Computed values

When a 2D form of V3S2 [I4/mmm] (layer number N = 1) is calculated with rVV10 (remark: doubtful), the density of states within about 0.2 eV of the Fermi level is 0.624 states/eV per atom.
When the (10-10) surface of SrNiSi2 [R-3m] (5.6 Å film) is calculated with r2SCAN+rVV10, the surface energy is 1.47 J/m².
We ran HSEsol on CuHg2BSe2S2 [P1] (remark: doubtful: it includes the strain energy of another functional's geometry) and found that its energy of mixing from CuHg2BS4 and CuHg2BSe4 in the I-4 structure is 0.849 meV/atom.
When a neutral Sr vacancy in Sr2Au6Zn3 [R-3c] (44-atom cell, from the pure elements) is calculated with SevenNet-l3i5 (machine-learned potential), the defect formation energy is 2.93 eV.
We ran DFT-r2SCAN on Mg2TiCuZn2CdSi2 [Amm2] and found that its density of states within about 0.4 eV of the Fermi level is 0.296 states/eV per atom and its energy of mixing from Mg3CuZn2CdSi2 and Ti3CuZn2CdSi2 in the Amm2 structure is -23.68 meV/atom.
We ran DFT-PBEsol on Mo on the Ti site (Mo_Ti) in TiRu2Ni2Al3 [Cm] (1 of 4 replaced) (remark: doubtful: it relaxed to a cell whose proportions differ from the given one's by over 8%) and found that its substitution energy is 2.13 eV.
When N on the P site (N_P) (site 7 of 7) in In5Al3P7Sb [Pm] (1 of 14 replaced) is calculated with DFT-r2SCAN, the lattice constant a is 7.077 Å, the lattice constant b is 4.080 Å, the lattice constant c is 13.46 Å, the mean distance from the doped site to its 4 nearest neighbours is 2.218 Å and the change in volume per atom is -3.027 %.
When Li2TlAlSe4 [C2] is calculated with DFT-HSE06, the calculated band gap is 2.49 eV.
We ran PET-OMat-S (machine-learned potential) on Bi substituting for Al in NbRu2Al [Fm-3m] (1 in 8) and found that its substitution energy is 3.42 eV.
We ran DFT-r2SCAN on KNaRu2O6 [C2/c] (remark: not the ground state; doubtful) and found that its hole mass (harmonic mean over directions) is 4.018 m_e.
When MgSc5 [P-6m2] is calculated with DFT-PBEsol, the density of states within about 0.4 eV of the Fermi level is 1.616 states/eV per atom.
We ran MS1 on I on the Se site (I_Se) (site 4 of 4) in InGa2TeSe2 [P1] (1 of 12 replaced) (remark: doubtful: it includes the strain energy of another functional's geometry) and found that its substitution energy is 1.49 eV.
We ran r2SCAN+rVV10 on the (010) surface of CoNi2Te2 [Ibam] (15.5 Å film) and found that its density of states within about 0.2 eV of the Fermi level is 0.673 states/eV per atom.
When a neutral vacant I site (Vac_I) in Mo3S3I [R-3] (28-atom simulation cell, with respect to the elemental phases) is calculated with MACE-MPA-0 (machine-learned potential), the defect formation energy is 2.10 eV.
We ran DFT-HSE06 on the La3AuAl3Si2 (10-10) surface [P-62m] (d_slab = 6.2 Å) and found that its work function is 2.50 eV.
When Mo on the Hf site (Mo_Hf) in HfTi5C3 [C2/m] (1 of 4 replaced) is calculated with DFT-HSE06, the density of states within about 0.4 eV of the Fermi level is 0.420 states/eV per atom.